DFT results

[r²SCAN] tetragonal Sr2Ga5Ge3 (P-4m2): interband ε2 (3 eV) = 19, interband ε2 (5 eV) = 6.5
[r²SCAN] YCuAg (C2/m) (remark: metallic, and in good metals electrons carry most of the heat): electronic thermal conductivity by Wiedemann Franz at 300 K = 41 W/(m K), bulk over shear modulus = 2.88, longitudinal sound speed = 4.17 km/s, transverse sound speed = 2.03 km/s, mean sound speed = 2.28 km/s, Debye temperature = 252 K, minimum lattice thermal conductivity = 0.63 W/(m K)
[r²SCAN] monoclinic CaRh3P2 (C2/m): resistivity times mean free path along worst axis = 105 ×10⁻¹⁶ Ω m²
[HSE06] In2Te2Se (I41md): calculated band gap = 1.91 eV
[r²SCAN+rVV10] C8H8ClN3S (P-1): electron density of states mass = 4.5 m_e, effective density of conduction states at 300 K = 2.4e+20 per cm³, distance to the next conduction band = 0.08 eV, hole mass = 7.8 m_e, hole density of states mass = 7.2 m_e, effective density of valence states at 300 K = 4.8e+20 per cm³
[r²SCAN+rVV10] CdSb2S4 (C2/m): hole mass (along c) = 0.57 m_e, hole mass (along b) = 1.7 m_e, hole mass (normal to the bc plane) = 4.3 m_e
[r²SCAN] orthorhombic Sr3Rh2Zn2 (Pbcm): energy of formation = -0.36 eV/atom
[r²SCAN] monoclinic Mn2SnS4 (P2/m): band centre from the Fermi level (filled shells, S 3p) = -3.45 eV
[r²SCAN+rVV10] tetragonal K3TlCl4 (I4/mmm): field gradient Vzz (Tl) = 2.95 ×10²¹ V/m², field gradient's asymmetry (Tl) = 0.00
[r²SCAN] monoclinic Sr2Ru2BP2 (C2/m): resistivity times mean free path along worst axis = 121 ×10⁻¹⁶ Ω m²
[r²SCAN+rVV10] tetragonal Ba4BiAsO (I4mm): field gradient Vzz (Bi) = -10.8 ×10²¹ V/m², field gradient's asymmetry (Bi) = 0.00, quadrupole coupling size (Bi) = 110 MHz, highest NQR line (Bi) = 18.3 MHz, field gradient Vzz (As) = -3.24 ×10²¹ V/m², field gradient's asymmetry (As) = 0.00
[r²SCAN] monoclinic ZrCu (Cm): mean Bader basin volume (Zr) = 16.3 Å³, mean Bader basin volume (Cu) = 18.4 Å³
[r²SCAN+U] CrVO3 (R-3): electrons per atom (filled shells, Cr 3d) = 4.1, band centre from the valence band top (filled shells, Cr 3d) = -3.18 eV, electrons per atom (filled shells, V 3d) = 3.1, band centre from the valence band top (filled shells, V 3d) = -2.50 eV, electrons per atom (filled shells, O 2p) = 5.0, band centre from the valence band top (filled shells, O 2p) = -4.66 eV
[r²SCAN+rVV10] SrNdCuSe3 (Cmcm): mean electron mass = 0.63 m_e
[r²SCAN] LiAlSi4O10 petalite: elastic constant (C46) = -10.3 GPa
[r²SCAN] L12 YIn3: plasma frequency = 6.41 eV, rms Fermi velocity = 8.79 ×10⁵ m/s, resistivity times mean free path = 11.4 ×10⁻¹⁶ Ω m²
[r²SCAN] tetragonal Ca2Ni4Sb3As (P-4m2): interband ε2 (3 eV) = 7.9, interband ε2 (5 eV) = 7.4
[r²SCAN+U shifted to the HSE06 gap] cubic Ra2ScUO6 (Fm-3m): onset of direct absorption at 10 per μm = 5.42 eV, direct absorption at 589 nm = 0.00 per μm, efficiency of an ideal solar cell 0.5 μm thick by direct absorption = 0.0 %
[HSE06] orthorhombic MgSn3Cl8 (C222): calculated band gap = 2.40 eV
[r²SCAN] NiIrZn (I4mm): width of hyperbolic range = 0.00 eV, mean interband ε2 from 800 to 2500 nm = 57
[r²SCAN] tetragonal TaNbPdPt (P4mm): permittivity at 633 nm (ε1) = 3.8, permittivity at 633 nm (ε2) = 24
[r²SCAN+rVV10] rhombohedral HfSnO3 (R-3), Mössbauer signal from 119Sn nuclei: isomer shift against CaSnO3 or SnO2 (Sn) = 3.01 mm/s, quadrupole splitting (Sn) = 1.58 mm/s, field gradient Vzz (Sn) = -19.0 ×10²¹ V/m², field gradient's asymmetry (Sn) = 0.00
[r²SCAN] hexagonal Y10Ga3Sb3 (P-62m) (remark: metallic, and in good metals electrons carry most of the heat): bulk over shear modulus = 1.44, longitudinal sound speed = 4.77 km/s, transverse sound speed = 2.87 km/s, mean sound speed = 3.17 km/s, Debye temperature = 314 K, minimum lattice thermal conductivity = 0.65 W/(m K)
[r²SCAN+rVV10] orthorhombic Ba4ZnBi8 (Pmm2): electrons per atom (filled shells, Bi 6p) = 3.8, band centre from the Fermi level (filled shells, Bi 6p) = -2.26 eV